- Zr2PdH2 (I4/mmm), (100) face, 6.3 Å film: HSE (remark: doubtful: it includes the strain energy of another functional's geometry) E_surf 1.75 J/m²
- KAg2SbSe4 (I-42m), (100) face, 14.0 Å film: GGA-PBEsol (remark: doubtful: the cells may differ in a second way, such as a distortion that only some of them made, so their differences needn't come from the stated change) E_surf 0.15 J/m²
- PtCu2Al (C2/m), (010) face, 8.3 Å film: PET-OMat-S (machine-learned potential) E_surf 1.76 J/m²
- strontium monotelluride (P63/mmc), (10-10) face, 15.9 Å film: PBEsol+D3(BJ) E_surf 0.81 J/m²
- BaPdSi3 (I4mm), (100) face, 6.6 Å film: DFT-LDA (remark: doubtful: it includes the strain energy of another functional's geometry) E_surf 1.04 J/m²
- SrRuFeO6 (P312), (11-20) face, 7.6 Å film: r²SCAN E_surf 0.71 J/m²
- Pt2AgB (P21/m), (110) surface, 12.5 Å film: r2SCAN+SOC (remark: doubtful: it includes the strain energy of another functional's geometry) E_surf 1.45 J/m²
- MgNiSn2 (Cmmm), (100) face, 11.5 Å film: GGA-PBEsol E_surf 0.87 J/m²
- Hf2Se3 (P21/m), (110) face, 12.7 Å film: HSE (remark: doubtful: it includes the strain energy of another functional's geometry) E_surf 1.27 J/m²
- TiTa2NbMo4 (R-3m), (11-20) face, 9.0 Å film: HSE12 (remark: doubtful: it includes the strain energy of another functional's geometry) E_surf 2.76 J/m²
- CaLaAuZn (F-43m), (110) face, 10.3 Å film: r²SCAN E_surf 0.80 J/m²
- K2HgCl4 (C2/m), (010) surface, 8.3 Å film: PET-OMAD-S (machine-learned potential) E_surf 0.14 J/m²